B–N bond cleavage in B(NH2)2–NHB(NH2)2 (cluster model of BN) by aqueous HF with H3O⁺, reactants plus 3 explicit H2O, preformed etchant complex conc. 1 M, associative mechanism
functional: ωB97M-V/SMD//B3LYP-D4
remark: this method missed its lab check; probably overstates the barrier, as another protonated group would leave first
ΔG‡ component at 25 °C from the electronic energy in vacuum: 95.5 kJ mol⁻¹
continuum solvation contribution to ΔG‡ at 25 °C: -4.1 kJ mol⁻¹
ΔZPE term of the free-energy barrier ΔG‡ at 25 °C: -12.3 kJ mol⁻¹
thermal correction to ΔH‡ at 25 °C (ZPE not included): 3.0 kJ mol⁻¹
contribution of the entropy of activation to ΔG‡ at 25 °C (−TΔS‡): -6.9 kJ mol⁻¹

Si impurity at the Sigma 3 (111) symmetric tilt boundary about [1-10] in bcc Ta, areal solute density 1/0.76 nm⁻²
functional: DFT (r2SCAN)
remark: only its sign was checked against measurements; the host has moments that may be an artifact
free-surface minus interface segregation energy per solute atom (Rice-Wang, negative = embrittling), with the solute at its as-cleaved surface site: 0.27 eV
solute-induced change in work of separation, without solute migration to a more stable surface site: 0.06 J/m2

(101) surface of α-cristobalite SiO2 with a single-silanol density of 4.9 nm⁻², Sb atom (in C4H9O2Sb; bonded to 2 O, and to O of the surface) of the adsorbed product of the step O-Sb(OEt)2* + H → O-Sb(OEt)(OCHMe)* + H2 (earlier: Sb(OEt)3 binds at O-H and loses OEt as EtOH), surface coverage 0.61 nm⁻²
functional: HSE06 ΔSCF on r2SCAN+rVV10 geometries
remark: not checked against measurements; the product may have lower forms; less sure, as electrons probably drifted into a level that the hole pulls down
core-level Sb 3d5/2 binding-energy shift (relative to Sb bonded to 3 O in gaseous Sb(OEt)3): 0.22 eV

vacuum-separated Hf0.5Zr0.5O2 (001) slab containing 6 cation planes and constructed from the non-centrosymmetric orthorhombic structure (space group Pca2_1), c-axis polar, Hf and Zr planes alternating, (1×2) cell, 2 OH⁻ adsorbed at the positive polar face and 2 H⁺ at the negative polar face, 1 Ca substituted for Hf and 1 O vacancy in each 53 Å² cell, dopants in the first cation layer of the negative polar face
functional: LDA on r2SCAN+rVV10 geometries
remark: the same calculation in r2SCAN+rVV10 missed its lab check; includes a rearrangement of a face with the dopants in the middle
energy change on moving Ca from the film's middle to the site, negative if favorable: -1.174 eV per Ca

initially adsorbate-free monoclinic WO3(001) after uptake of 5.5 HBr per nm², lateral cell area of 1.08 nm²
functional: r2SCAN+rVV10
back-bond scission count per cell: 0

near-interface O interstitial in the o-Hf0.5Zr0.5O2(100)/a-SiO2 stack, 0.4 Å into the orthorhombic Hf0.5Zr0.5O2 from interface 1, bonded to 1 Hf + 2 O at charge +2, bonded to 1 Hf + 1 Si + 1 Zr at charge -2
functional: HISS
remark: one site in one model; a metastable level in HSE06; the defect moves or rebonds away from this site; the same calculation in HSE06 missed its lab check
E_t − E_V (+2/0, o-Hf0.5Zr0.5O2): 1.90 eV
E_t − E_V (0/-1, o-Hf0.5Zr0.5O2): 3.14 eV
E_t − E_V (-1/-2, o-Hf0.5Zr0.5O2): 2.18 eV

the reaction AlCl3* → AlCl2* + Cl* on Al-terminated θ-CuAl2(001) precovered with 2.2 acac per nm², 1.83 nm² cell, acac: acetylacetonate
functional: harmonic transition-state theory on rev-vdW-DF2
remark: this method missed its lab check on clean surfaces' barriers; the saddle has no imaginary mode on a rigid slab; the surface itself rearranges; counts from the reactant's rearranged layer; the top may be too high, as its layer is in a higher form than the reactant's; may be too fast, as any rise to the separated fragments isn't counted
log10 of the reactive sticking probability at 300 °C, assuming no blocking by the layer: 0.0

fully OH-capped 4H-SiC(0001) surface, one OH per topmost Si, ordered monolayer of the silanetriol C2H8O3Si (O-H* + R-Si(OH)3 → O-Si(OH)2R* + H2O, R = ethyl), packing density 4.88 molecules/nm², 2 per supercell
functional: r2SCAN+rVV10 on rev-vdW-DF2 geometries
remark: not checked against measurements; on the hexagonally stacked one of this polytype's two terraces; the silanes aren't cross-linked
ΔE_rxn per molecule (vs uncoated surface + gas, negative if favourable): -0.07 eV

amorphous InGaZnO4, O atom (neighbours Zn at 2.01 Å (which has 4 O), In at 2.12 Å (5 O), In at 2.15 Å (5 O), Ga at 2.19 Å (4 O); 3.83 Å from the defect) at an O vacancy holding one H (charge -1; as H on metal; the missing O was bonded to 2 In and 1 Zn; nearest metals In at 1.8 Å, In at 1.9 Å, Zn at 2.2 Å, Ga at 2.8 Å and Ga at 3.0 Å)
functional: HSE06 ΔSCF on r2SCAN geometries
remark: not checked against measurements; a learned potential made the glass; the structure isn't a minimum in HSE06; it may ionize in a larger cell; metals trap two of the electrons, and in HSE06 such forms are almost never as stable as charge +1; without the cell's charged background, about 0.2 eV higher per unit of positive charge
O 1s binding energy relative to the average for oxygen in the defect-free film: -0.22 eV

amorphous Ga-Zn oxide (Ga:Zn = 1:1), O atom (bonded to 2 Ga and 2 Zn; 3.73 Å from the defect) at interstitial H (charge +1; as a hydroxyl; nearest metals Ga at 2.4 Å, Zn at 2.6 Å, Zn at 2.6 Å, Ga at 2.6 Å and Zn at 2.7 Å)
functional: DFT (r2SCAN)
remark: such values missed their lab check; a learned potential made the glass
¹⁷O QCC (C_Q): 3.78 MHz
η (EFG): 0.57

the reaction SiHCl3* → SiCl3* + H* on Si-terminated C54-TiSi2(111) precovered with 4.4 CH3CH(CH3)O per nm², 1.36 nm² cell
functional: rev-vdW-DF2
remark: the layer has a lower arrangement that the search missed; the barrier may be too high, as the path starts above the reactants' lowest state; the surface itself rearranges; counts from the reactant's rearranged layer; the top may be too high, as its layer is in a higher form than the reactant's; the search may have missed a lower arrangement of the layer; the barrier may be too low, as DFT didn't follow the whole path
Si-H separation at the saddle point for the dissociating bond: 1.88 Å
abs(ν_imag) at the TS, rigid slab: 858 cm^-1
net Bader charge of the adsorbate at the transition state: -0.44 e
ΔZPE‡ (forward): -0.12 eV

OH-terminated bixbyite In2O3(111) with a bridging OH density of 3.4 nm⁻², surface O atom (bonded to 2 In, and to Hf of the adsorbate; 0.4 Å below the adsorbate-free surface's top heavy atom) beside reacted Hf(NMe2)4 (turned into C8H25HfN4 (with H from the slab, on In and O)), surface coverage 0.56 nm⁻²
functional: HSE06 ΔSCF on r2SCAN+rVV10 geometries
remark: its lab check passed, but had no case like this; other products may be lower
binding energy E_b of the oxygen 1s level with respect to the vacuum level of the surface without adsorbates (calibrated to one measured line): 533.74 eV
O 1s BE shift from the substrate signal: -0.08 eV

H-terminated Si(110) (apart from the reaction site), band of the bend of GeH bonded to Ge and two Si (2 modes per cell) at the reacting site after the step SiH3CH3(g) → SiH2CH3* + H* (at two bonded surface atoms (bare Ge and bare Ge)), lateral cell size 1.3 nm²
functional: r2SCAN+rVV10
remark: the product may have lower forms
ω_harm (lowest mode of the band): 577 cm^-1
harmonic wave number of the uppermost mode in the band: 582 cm^-1

decomposition of surface-bound MoO2Br2 to surface-bound MoOBr2 and O on Mo(110) with 10.7 coadsorbed Si atoms per nm², simulation cell of 1.12 nm² in the surface plane
functional: harmonic transition-state theory on RPBE//rev-vdW-DF2
remark: may be too fast, as any rise to the separated fragments isn't counted
reactive sticking coefficient at 300 °C (log10): -9.3

a 5-atom Zn cluster on W(110), with half a layer of O in threefold hollows (2×1), lowest form found, unreacted with the surface
functional: RPBE
remark: the same calculation in r2SCAN+rVV10 missed its lab check; a larger cell may hold a lower, longer shape; the flat form isn't level
E_b/n relative to isolated adatoms (positive = attractive): 0.15 eV
binding energy of one atom to the rest of the adsorbed cluster, relative to an isolated adatom (positive if bound): 0.23 eV
per-atom energy with the bulk metal as zero: 0.22 eV
cluster binding energy per atom with respect to atoms in vacuum (> 0 if bound): 0.52 eV
energy cost of dividing into two surface-bound clusters with 3 and 2 atoms: 0.03 eV

reaction O2* → 2 O* on Ir(211) precovered with 1.6 MeCp per nm², simulation cell of 1.82 nm² in the surface plane
functional: r2SCAN+rVV10//rev-vdW-DF2
remark: the same calculation in rev-vdW-DF2 missed its lab check on clean surfaces' barriers; no saddle was found on the path
maximum energy along the proposed path relative to the separately adsorbed products: 2.82 eV